unsupported (100) nanosheet comprising 6 cationic layers of antipolar Pbca-Hf0.5Zr0.5O2, 10.0 x 5.2 x 5.1 Å reference cell for hkl, interleaved Hf and Zr planes, top and bottom surfaces each with 1 HF adsorbed per 27 Å² cell / one-shot HSE06 on r2SCAN+rVV10 orbitals and geometries (remark: not checked against measurements; the bare film is only metastable) / energy change from the bare film (per HF taken up, negative if favorable) -2.224 eV
vacuum-separated ZrO2 (010) slab containing 6 cation planes and constructed from the non-centrosymmetric orthorhombic structure (space group Pca2_1), c-axis polarization, NH-for-O substitution on both sides of the slab (2 per side, cell area 27 Å²) / HSE06 on r2SCAN+rVV10 geometries (remark: not checked against measurements; the bare film is only metastable) / energy change from the bare film (per O replaced by NH, taking up NH3 and giving off H2O, negative if favorable) 0.839 eV
free-standing rhombohedral (R3) HfO2(111) slab with 5 cation layers, indexed on a 5.1 × 5.1 × 5.1 Å cell, with 2 × (O replaced by 2 F) on each face per 44 Å² cell, faces named by its polarization as cut / LDA on r2SCAN+rVV10 geometries (remark: not checked against measurements; the film left that phase as it relaxed, and what it became depends on the search; rough, as the bare film leaves this phase) / energy change from the bare film (per O replaced by 2 F, taking up HF and giving off H2O, negative if favorable) -2.173 eV
freestanding (0001)-oriented film of wurtzite ZnO (P63mc, 6 cation layers thick), 2×2 in-plane supercell, A = 36 Å², 3 NH2⁻ added to the positive termination and an equal number of H⁺ to the negative one / LDA on r2SCAN+rVV10 geometries (remark: not checked against measurements; the relaxation didn't fully converge; unsure, as the film's gap is nearly or fully closed in r2SCAN+rVV10; includes the effect of the field from its faces' net charge; the bare film is only metastable) / energy change from the bare film (per pair of charges put on the faces, taking up NH3, negative if favorable) -1.125 eV